Calculated properties

| Formula | Space group | Theory | Remark | Average electron effective mass [mₑ] |
|---|---|---|---|---|
| Y4SeS3Cl4 | Fmm2 | r²SCAN+D3(BJ) | doubtful | 0.72 |
| HfZrPtSe₆ | Cm, #8 | r²SCAN+SOC | doubtful | 1.13 |
| CsNbO₃ | P4mm, #99 | TASK | doubtful | 0.54 |
| CsInSe₂ | I4̄m2, #119 | DFT-r2SCAN | - | 0.21 |
| AuBiO₂ | C2/m, #12 | DFT-HSE06 | - | 0.34 |
| Ba2PCl | R-3m | DFT-PBEsol | - | 0.46 |
| Na₃VO₈ | I4̄2m, #121 | DFT-r2SCAN | - | 3.01 |
| Ba₂As₂O₇ | Imma, #74 | DFT-PBEsol | - | 0.30 |
| BeMg₄S₄Te | R3m, #160 | DFT-PBEsol | - | 0.25 |
| VCoSi | F-43m | DFT-r2SCAN | - | 0.39 |
| half-Heusler ZrRhBi | - | DFT (LDA) | doubtful | 0.70 |
| Mg₂ZnCdSe₄ | I4̄, #82 | r²SCAN+D3(BJ) | - | 0.18 |